According to DFT-PBEsol, AgCo4ZnZr4 (C2/m, no. 12) has a longitudinal wave velocity of the polycrystalline aggregate of 5.091 km s⁻¹, a vt (polycrystal) of 2.250 km s⁻¹ and a θD^el of 302.6 K. According to DD-RSH-CAM+SOC, SnTe5Zn4 (Imm2, no. 44) has a computed smallest direct gap of 1.892 eV.